compound, symmetry, case, theory, result
NaBaTiNbO6, F-43m, -, DFT-r2SCAN, mean electron mass 0.52 m_e
Ca2ScCoO5, Ima2, -, PBE+U, largest spin moment on one atom 2.950 μB
GaIn2AsSb2, "P3m1, trigonal", at 6 GPa, PET-OMat-S+D3(BJ) (machine-learned potential), lowest optical phonon at the zone centre (negative if imaginary) 18.91 cm⁻¹
B27 titanium monosilicide, -, +0.75% uniaxial strain along [001], AM05, volume 15 Å³/atom